Simulation summary

DFT-r2SCAN run on HfZrW2C4 (#12), (010) surface plane, 6.3 Å film finished: specific surface energy = 3.0 J/m²